Computed values

ωB97X-D3(BJ) run on gaseous Mo(EtCp)(CO)2(NO), name: dicarbonyl(ethylcyclopentadienyl)(nitrosyl)molybdenum finished: C–Mo–N angle = 92 deg, EtCp-Mo-N angle = 131 degrees